crystal  method  largest longitudinal piezoelectric stress coefficient [C/m²]  largest longitudinal piezoelectric strain coefficient [pC/N]  largest longitudinal piezoelectric voltage coefficient [mV m/N]  largest piezoelectric shear coefficient [pC/N]  hydrostatic piezoelectric coefficient [pC/N]  largest coupling of a longitudinal thickness vibration [%]
zinc-blende LiBr  r2SCAN meta-GGA  0.20  9.1  209.3  15.8  0.0  2.6